ordered GeTe0.75S0.25, two-dimensional crystal, +2.4% biaxial strain in its plane; DFT (PBE); electron affinity 3.55 eV